Calculated properties

crystal & space group & case & theory & calculated E_g^dir [eV] \\
\hline
La4N2S3 & C2/c & +3% strain along the [010] axis, no transverse cell relaxation & HSE06 & 2.653 \\